Simulation summary

We ran DFT (r2SCAN) on Li₄Al₃Ge₃Nb₅O₂₅ (space group #1) and found that its shear modulus is 81 GPa and its Young's modulus is 211 GPa. When Mo₃CH₂ (space group #71) is calculated with DFT (r2SCAN), the cell volume per atom is 9 Å³/atom. When LiTiO₂ (space group #141) is calculated with r2SCAN, harmonic, the minimum optical phonon frequency at q = 0 (r2SCAN, imaginary given as negative) is 133 1/cm, the largest vibrational wavenumber at the Brillouin-zone centre (r2SCAN, LO shift omitted) is 524 1/cm, the r2SCAN minimum phonon frequency ω_min over cell-doubling modes (< 0 if imaginary) is 47 1/cm, the r2SCAN imaginary soft-mode frequency (most negative value, 0 if none) is 0 1/cm, the highest r2SCAN phonon frequency is 582 1/cm and the r²SCAN mean phonon frequency is 387 1/cm. We ran hybrid DFT (HSE06) on InP₈N₁₄ (space group #44) and found that its ΔH_f is -0.4 eV atom⁻¹. We ran Boltzmann equation in PET-MAD, on a structure that the potential relaxed and DFT didn't on KInBi3P (space group Pnma) (temperature: 300) and found that its orientationally averaged κ_ph at T = 300 K from the BTE with MLIP force constants is 1.09 W/(m·K), its MLIP-BTE lattice thermal conductivity κ_L in the best-conducting direction at 300 K is 2.12 W/(m·K), its MLIP-BTE phonon thermal conductivity at 300 K, minimised over all directions is 0.55 W/(m·K), its lattice thermal conductivity anisotropy ratio κ_max/κ_min at 300 K (BTE, machine-learned potential) is 3.84, its average isotopically pure lattice thermal conductivity at 300 K (BTE, machine-learning potential) is 1.10 W/(m·K) and its average phonon linewidth as a percentage of frequency at 300 K from a BTE calculation with a machine learning potential (MLP) is 1.81 %. When MgSc₂S₄ (space group #227) (temperature: 300, mass of: Mg, mass: 112.4) is calculated with Boltzmann equation in the hybrid HSE06, with Mg's mass set to 112.4, the average κ_L at 300 K (HSE06 BTE, one element's mass modified) is 9.08 W/(m·K), the lattice thermal conductivity along the most conductive direction at 300 K from the Boltzmann transport equation (HSE06, atomic mass of one element changed) is 9.08 W/(m·K), the lowest directional κ_L at 300 K from the HSE06 phonon Boltzmann transport equation with one element's mass modified is 9.08 W/(m·K), the phonon thermal conductivity anisotropy (highest/lowest direction) at 300 K from the Boltzmann equation in HSE06, with mass substitution on one element is 1.00, the average κ_L without isotope scattering at 300 K (HSE06 BTE, one element's mass modified) is 9.29 W/(m·K) and the HSE06-BTE average phonon linewidth normalized by frequency at 300 K with mass substitution on one element is 1.27 %. When HgTe2 (space group P3221) is calculated with r2SCAN+rVV10, the cell volume per atom is 32 Å³/atom. We ran DFT (r2SCAN) on LaTiTaO6 (space group P312) and found that its shear modulus is 58 GPa and its Young's modulus is 153 GPa.